Computed values

When BiI$_2$O$_2$Y (P4mm, tetragonal) ((001) plane strained biaxially by +1%) is calculated with rVV10, the mean atomic volume is 25.0 A^3/atom.
When AlLaRu2Ge2 (P4mm) is calculated with PBEsol, the electronic DOS in a window of about ±0.2 eV centered on the Fermi energy is 0.622 states/eV per atom, the direction-averaged Drude plasma frequency is 3.122 eV, the intraband plasma energy for polarisation parallel to the basal plane is 2.761 eV, the unscreened plasma frequency along c is 3.740 eV, the direction-averaged resistivity scaling figure of merit (ρ$_{0λ}$) is 16.60 10⁻¹⁶ Ω m² and the basal-plane ρλ is 20.58 10⁻¹⁶ Ω m².
When Au$_3$Cu (P4/mmm, tetragonal) is calculated with HSE06 (remark: doubtful), the average v$_F$ is 13.49 10⁵ m/s.
When wurtzite AlN ((10$\bar{1}$0) plane strained biaxially by -3.6%) is calculated with PBEsol+D3(BJ), the strain energy is 34.38 meV/atom and the mean in-plane stress σ$_∥$ (positive = tensile) is -14.77 GPa.